A sheet of AgBSe2 (P-1) (2 layers) was studied in rVV10, where its cleavage energy Ecl equals 0.3 J/m^2. An atomically thin sheet of SbAsO₃ (P2₁/c) (1-layer) was studied in MACE-MPA-0+D3(BJ) (machine-learned potential), where its cleavage energy Ecl equals 0.5 J/m^2. A sheet of 12H-CdI2 (P-3m1) (3 layers) was studied in rev-vdW-DF2, where its cleavage energy Ecl equals 0.2 J/m^2. A sheet of NbSe2Br2 (C2/m) (2 layers) was studied in rVV10, where its cleavage energy Ecl equals 0.3 J/m^2. Within SevenNet-l3i5+D3(BJ) (machine-learned potential), an atomically thin sheet of Y₂CI₂ (P3̄m1) (1-layer) is found to have a cleavage energy Ecl of 0.3 J/m^2. A sheet of TaMoSe4 (Pmma) (1 layer) was studied in r²SCAN+D3(BJ), where its cleavage energy Ecl equals 0.5 J/m^2. Within HSE06+D3, an atomically thin sheet of HfPtS₃Se (Pm) (1-layer) is found to have a cleavage energy Ecl of 0.3 J/m^2. A sheet of Hf2Sn2PtSe10 (Cm) (2 layers) was studied in r²SCAN+rVV10, where its cleavage energy Ecl equals 0.3 J/m^2. An atomically thin sheet of ScSiTe₃ (P3̄1m) (1-layer) was studied in r²SCAN+D3(BJ), where its cleavage energy Ecl equals 0.3 J/m^2. An atomically thin sheet of Pb₅S₂I₆ (C2/m) (2 ML) was studied in rVV10, where its cleavage energy Ecl equals 0.5 J/m^2. Within PET-OMat-S+D3(BJ) (machine-learned potential), a sheet of MgMn2O8 (P-3m1) (2 layers) is found to have a cleavage energy Ecl of 0.2 J/m^2. Within rVV10, a sheet of Sn2TeS6 (P-31m) (2 layers) is found to have a cleavage energy Ecl of 0.4 J/m^2.